DFT results

With r2SCAN+U+rVV10, we obtain for triclinic CoUI6 in P-1 a me* of 5.40 mₑ. Calculations on monoclinic C12H16Br2MnN8 in C2/c with r2SCAN+rVV10 yield a Mn local moment of 4.23 Bohr magnetons and a Br local moment of 0.03 Bohr magnetons.